DFT results

[HSE06 on r2SCAN+rVV10 geometries] monoclinic P21/c Hf0.25Zr0.75O2 with 6.25% cation-site Al doping and 1.56% of O sites vacant for charge compensation, stress-free, one quasi-random Zr23Hf7Al2O63 cell (remark: not checked against measurements): calculated band gap (counting any defect levels) = 5.27 eV
[HSE06 on r2SCAN+rVV10 geometries] non-polar orthorhombic (Pbcn) HfO2 with N on 3.12% of the anion sites and F on 3.12% of the anion sites, stress-free, Hf32O60N2F2 cell (remark: not checked against measurements): calculated band gap (counting any defect levels) = 5.54 eV
[HSE06 on r2SCAN+rVV10 geometries] antipolar orthorhombic (Pbca) ZrO2 with Se on 3.12% of the anion sites, stress-free, Zr32O62Se2 cell (remark: not checked against measurements): calculated band gap (counting any defect levels) = 3.01 eV
[r2SCAN] Tb-doped polar orthorhombic Hf0.5Zr0.5O2 (Pca2₁) with Tb on 18.8% of cation sites and charge-compensating vacancies on 4.69% of O sites, stress-free, one quasi-random Hf13Zr13Tb6O61 cell (remark: not checked against measurements; the polar phase is strongly distorted; a more distorted form of the stress-free polar phase is lower; 4f levels left out): calculated band gap (counting any defect levels) = 4.26 eV
[LDA] antipolar orthorhombic (Pbca) Hf0.25Zr0.75O2 with Ba on 6.25% of the cation sites and compensating vacancies on 3.12% of the O sites, stress-free, one quasi-random Zr23Hf7Ba2O62 cell (remark: not checked against measurements): calculated band gap (counting any defect levels) = 3.73 eV
[r2SCAN] Y-doped polar orthorhombic ZrO2 (Pca2₁) with Y on 12.5% of cation sites and charge-compensating vacancies on 3.12% of O sites, clamped to the polar phase's (111) plane at +2% biaxial strain, in its own lowest orientation, one quasi-random Zr28Y4O62 cell (remark: not checked against measurements; the best-oriented polar phase is strongly distorted): calculated band gap (counting any defect levels) = 3.98 eV
[HSE06 on r2SCAN+rVV10 geometries] Sc-doped polar orthorhombic Hf0.5Zr0.5O2 (Pca2₁) with Sc on 12.5% of cation sites and charge-compensating vacancies on 3.12% of O sites, (001) film at -2% biaxial strain, one quasi-random Hf14Zr14Sc4O62 cell, lowest unconstrained path found for polarization reversal in 32 formula units (remark: the polar phase is strongly distorted): calculated band gap (at the transition state) = 5.38 eV
[HSE06 on r2SCAN+rVV10 geometries] Gd-substituted Pbca HfO2 (antipolar orthorhombic), Gd/(all cations) = 6.25%, compensating O vacancy site fraction = 1.56%, clamped to the polar phase's (111) plane at +1% biaxial strain, in its own lowest orientation, one quasi-random Hf30Gd2O63 cell (remark: not checked against measurements; 4f levels left out): calculated band gap (counting any defect levels) = 5.62 eV
[HSE06] Al-doped polar orthorhombic Hf0.75Zr0.25O2 (Pca2₁) with Al on 6.25% of cation sites and charge-compensating vacancies on 1.56% of O sites, stress-free, one quasi-random Hf23Zr7Al2O63 cell (remark: not checked against measurements): calculated band gap (counting any defect levels) = 5.31 eV
[HSE06 on r2SCAN+rVV10 geometries] polar o-ZrO2 with 12.5% of the cations replaced by Ti, (111) film at +2% biaxial strain, one quasi-random Zr28Ti4O64 cell, uniform polarization reversal through the tetragonal structure (remark: the polar phase is strongly distorted): calculated band gap (at the transition state) = 4.73 eV
[LDA] antipolar orthorhombic (Pbca) HfO2 with Y on 6.25% of the cation sites and compensating vacancies on 1.56% of the O sites, clamped to the polar phase's (001) plane at +2% biaxial strain, in its own lowest orientation, one quasi-random Hf30Y2O63 cell (remark: not checked against measurements): calculated band gap (counting any defect levels) = 3.81 eV
[HSE06] monoclinic (P21/c) Hf0.5Zr0.5O2 with Sc on 9.38% of the cation sites and V on 9.38% of the cation sites, stress-free, one quasi-random Hf13Zr13Sc3V3O64 cell (remark: not checked against measurements): calculated band gap (counting any defect levels) = 3.62 eV
[HSE06] Sc-Mo co-doped m-ZrO2 (P21/c), 12.5 cat% Sc and 6.25 cat% Mo, stress-free, one quasi-random Zr26Sc4Mo2O64 cell (remark: not checked against measurements): calculated band gap (counting any defect levels) = 3.19 eV
[HSE06 on r2SCAN+rVV10 geometries] As-doped wurtzite Al0.67Sc0.33N (4.17% anion substitution), stress-free, one quasi-random Al32Sc16N46As2 cell, uniform polarization reversal through the layered hexagonal structure: calculated band gap (at the transition state) = 2.54 eV
[DD-PBE0 on r2SCAN+rVV10 geometries] (001) superlattice composed of the perovskites BaTiO3 and BaZrO3, 2 and 2 cation planes in turn, stress-free, space group Pnc2 (remark: not checked against measurements): calculated band gap = 4.51 eV
[PBEsol] monoclinic P21/c HfO2 with 6.25% cation-site Tb doping and 1.56% of O sites vacant for charge compensation, stress-free, one quasi-random Hf30Tb2O63 cell (remark: not checked against measurements; 4f levels left out): calculated band gap (counting any defect levels) = 3.82 eV
[HSE06 on r2SCAN+rVV10 geometries] tetragonal P42/nmc HfO2 with Mg substituting 6.25% of the cation sites and charge-compensating vacancies on 3.12% of the O sites, clamped to the polar phase's (111) plane at -2% biaxial strain, in its own lowest orientation, one quasi-random Hf30Mg2O62 cell (remark: not checked against measurements; the tetragonal cell is distorted, and is tetragonal only on average): calculated band gap (counting any defect levels) = 6.08 eV
[HSE06 on r2SCAN+rVV10 geometries] wurtzite ZnO with Li on 25% of the cation sites and In on 25% of the cation sites, stress-free, one quasi-random Zn24Li12In12O48 cell, lowest unconstrained path found for polarization reversal in 48 formula units: calculated band gap (at the transition state) = 1.98 eV
[HSE06] polar Pca2₁ ZrO2 with cation-site fractions of 6.25% Y and 3.12% Mo, stress-free, one quasi-random Zr29Y2MoO64 cell (remark: not checked against measurements): calculated band gap (counting any defect levels) = 3.50 eV
[LDA] antipolar Pbca-HfO2 with 6.25% of the host cations replaced by magnesium and 12.5% by niobium, stress-free, one quasi-random Hf26Nb4Mg2O64 cell (remark: not checked against measurements): calculated band gap (counting any defect levels) = 2.65 eV
[HSE06] m-Hf0.5Zr0.5O2 (space group P21/c) with substitutional Al at 3.12% and Gd at 3.12% of cation sites plus charge-compensating vacancies at 1.56% of O sites, stress-free, one quasi-random Hf15Zr15AlGdO63 cell (remark: not checked against measurements; 4f levels left out): calculated band gap (counting any defect levels) = 5.41 eV
[LDA] polar orthorhombic (Pca21) HfO2 with In on 6.25% of the cation sites and compensating vacancies on 1.56% of the O sites, (111) film at 0% biaxial strain, one quasi-random Hf30In2O63 cell (remark: not checked against measurements): calculated band gap (counting any defect levels) = 3.49 eV
[PBEsol] polar orthorhombic (Pca21) Hf0.5Zr0.5O2 with Sn on 6.25% of the cation sites, clamped to the polar phase's (111) plane at -2% biaxial strain, in its own lowest orientation, one quasi-random Hf15Zr15Sn2O64 cell (remark: not checked against measurements): calculated band gap (counting any defect levels) = 3.75 eV
[HSE06 on r2SCAN+rVV10 geometries] NaCl-type GaN with 33.3% Ca and 16.7% Nb substitution on the cation sublattice, stress-free, one quasi-random Ga24Ca16Nb8N48 cell (remark: this method missed its lab check): calculated band gap (counting any defect levels) = 2.41 eV